Computed values

Compound & System & Method & Closest H···W contact, H of the molecule to W of the surface [Å] & Height of the precursor's Ta relative to the undisturbed layer's topmost non-H atom [Å] & sum of the Bader net atomic charges over the adsorbed molecule [e] \\
\hline
W (110), bare & pentakis(dimethylamido)tantalum adsorbed on a full inhibitor layer of bis(dimethylamino)dimethylsilane (bound by SiMe2(NMe2)2 → SiC4H12N* + C2H6N*; 1.3 per nm²), less one molecule per cell,, 1.48 nm² cell & r2SCAN+rVV10 & 2.20 & 1.8 & -0.04 \\